{"formula": "gaseous PGMEA", "case": "name: 1-methoxy-2-propyl acetate", "xc": "ωB97M-V//ωB97X-D3(BJ)", "remark": "not checked against measurements; spin-contaminated; not a one-electron transition, so may not be a spectrum's first strong band; the ion is at best metastable", "vertical detachment energy (VDE) of the anion as a loosely bound fragment complex [eV]": 4.06}
{"formula": "BF3 adsorbed on bare β-Ga2O3(010)", "case": "coverage 0.73 per nm², intact", "xc": "r2SCAN+rVV10", "remark": "the surface is metastable, as it has a lower form", "surface distortion energy [eV]": 0.66, "E_def(adsorbate) [eV]": 2.69, "interaction energy between the distorted adsorbate and distorted surface [eV]": -5.89, "nonlocal correlation contribution to the adsorption energy (dispersion) [eV]": -0.24, "ZPE change on adsorption [eV]": 0.03, "maximum harmonic frequency of the adsorbate [cm⁻¹]": 1300}
{"formula": "*CH3NHCH → *CH3NHC + *H over Ni(111)", "xc": "harmonic transition-state theory on r2SCAN+rVV10//rev-vdW-DF2", "remark": "the same calculation in rev-vdW-DF2 missed its lab check on barriers", "log10 of the forward rate constant in s⁻¹ at 200 °C": 12.5, "log10 of the forward rate constant in s⁻¹ at 300 °C": 12.8, "log10 of the forward rate constant in s⁻¹ at 400 °C": 13.0, "log10(k_rev/s⁻¹) at 300 °C, per site at unit coverages": 5.6}
{"formula": "Al2Lu", "sg": "Fd-3m", "case": "Al vacancy", "xc": "r2SCAN + defect scattering theory", "remark": "not checked against measurements", "Δρ_0/c in the dilute limit [μΩ cm per at.%]": 24.8}
{"formula": "gaseous NiCl2(OH2)", "case": "name: aquadichloronickel", "xc": "binary-encounter-Bethe (BEB) theory on Hartree-Fock orbitals with an ωB97M-V threshold", "remark": "not checked against measurements; Hartree-Fock's electronic state may differ from DFT's", "total electron-impact ionization cross section Q_ion(100 eV) [Å²]": 11.0, "total electron-impact ionization cross section Q_ion(200 eV) [Å²]": 9.06, "total electron-impact ionization cross section Q_ion(500 eV) [Å²]": 5.60, "total electron-impact ionization cross section Q_ion(1000 eV) [Å²]": 3.49}
{"formula": "reduced-density amorphous InGaZnO4 (ρ = 4.75 g cm⁻³)", "case": "In atom (neighbours O at 2.07, 2.08, 2.09 and 2.15 Å; nearest metal Ga at 3.12 Å; 2.27 Å from the defect) at an O vacancy (charge +1; the missing O was bonded to 3 In; nearest metals In at 2.0 Å, In at 2.3 Å, In at 2.4 Å, Ga at 3.3 Å and Ga at 3.7 Å)", "xc": "HSE06 on r2SCAN geometries", "remark": "a learned potential made the glass; this form is never the stable one in HSE06", "N_s↑ − N_s↓ in the atom's PAW sphere [electrons]": 0.021, "p-electron spin moment of the atom within its PAW sphere [electrons]": 0.020, "d spin density integrated over the atom's PAW sphere [electrons]": 0.012}
{"formula": "CoSi2(111) (bare, Si-Co-Si termination)", "case": "full inhibitor layer of butanethiol (bound by BuSH → C4H9S* + H*), 1.10 nm² cell, 3.6 molecules per nm²", "xc": "r2SCAN+rVV10", "electron work function [eV]": 3.21}
{"formula": "layered hexagonal (held flat) AlN with Mg on 25% of the cation sites and Zr on 25% of the cation sites", "case": "stress-free, one quasi-random Al24Mg12Zr12N48 cell", "xc": "DFT-PBEsol", "remark": "not checked against measurements", "ΔE relative to wurtzite [meV per formula unit]": 14.5}
{"formula": "copper", "sg": "Fm-3m, #225", "case": "H at a vacancy trap site, H next to 5 Cu", "xc": "DFT (r2SCAN)", "interstitial H–vacancy binding energy without zero-point correction (positive = attractive) [eV]": 0.29, "interstitial H–vacancy binding energy including zero-point energy (positive = attractive) [eV]": 0.29}
{"formula": "SiMe3F adsorbed on bare anatase TiO2(101)", "case": "coverage 0.86 per nm², intact", "xc": "ωB97M-V//r2SCAN+rVV10", "remark": "not checked against measurements; at best metastable, as a reacted form is lower in r2SCAN+rVV10", "ΔE_ads (negative means binding) [eV]": -0.96}
{"formula": "elementary step *Cp → *cyclo[CCHCHCHCH] + *H on the Al/Co termination of CoAl(110)", "xc": "rev-vdW-DF2", "remark": "not checked against measurements", "reaction energy at infinite separation of the adsorbed species [eV]": 0.20}
{"formula": "the aqueous cleavage of the Si-O bond of Si(CH=CH2)(OH)2-OSiH3 (a cluster model of a low-k film or a silane's monolayer) by H3PO4", "case": "3 further explicit waters, etchant at 1 mol/L, associative path", "xc": "ωB97M-V/SMD//B3LYP-D4", "remark": "this method missed its lab check", "ΔE_elec of the product complex vs. separated reactants [kJ/mol]": -44.2}
{"formula": "hydroxylated ZrO2(-111) in the monoclinic phase, with 4.5 bridging OH/nm²", "case": "tetrakis(dimethylamido)hafnium adsorbed on a full inhibitor layer of trimethoxy(propyl)silane (bound by Si(nPr)(OMe)3 + H* → SiC5H13O2* + CH4O; 2.3 per nm²), 1.33 nm² cell", "xc": "transition-state theory on HSE06-D3(BJ)//r2SCAN+rVV10", "remark": "not checked against measurements; with estimated vibrations", "decadic logarithm of the molecular desorption rate constant in s⁻¹ at 150 °C": 11.4, "decadic logarithm of the molecular desorption rate constant in s⁻¹ at 250 °C": 12.9}
{"formula": "silylation channel of the gas-phase MoO2Cl2 + Si2Cl6 reaction leading to MoO2(SiCl3)Cl + SiCl4", "xc": "ωB97X-D3(BJ)", "remark": "a species has a lower, rearranged form", "Mo-Si bond length in the first product (bond formed by the reaction) [Å]": 2.53, "Mayer bond order of the first product's new molybdenum–silicon bond": 0.89, "partial atomic charge (Hirshfeld) on Mo in product 1 [e]": 0.77}
{"formula": "HfZrO4", "sg": "Pc", "case": "Cr migration by the interstitial mechanism, an ordered alloy, path: the lowest for long-range travel along one line, charge 0", "xc": "DFT (r2SCAN)", "remark": "a change of spin could lower the barrier; a rival form or path lies close; the supercell may bias an open shell's anisotropy; not checked against measurements", "lowest eigenvalue of the saddle-point elastic dipole tensor relative to the orientation-averaged ground state (positive for lattice expansion) [eV]": -2.5, "intermediate principal component of the activation elastic dipole, saddle point minus orientation-averaged ground state (positive if it expands the crystal) [eV]": 6.8, "max. principal value of the migration dipole tensor, transition state minus orientational average of the ground state (> 0 for expansion) [eV]": 19.4}
{"formula": "bare (100) face of TiN", "case": "reaction [C6H6N]* + MoOCl4 → Cl* + [C6H6N]MoOCl3 at a full inhibitor layer of aniline (bound by aniline → C6H6N* + ½ H2; 4.5 per nm²), 1.78 nm² cell", "xc": "optB88-vdW//r2SCAN+rVV10", "remark": "not checked against measurements; an unconfirmed saddle; other bonds change too", "E_TS relative to the separated reactants [eV]": -0.40}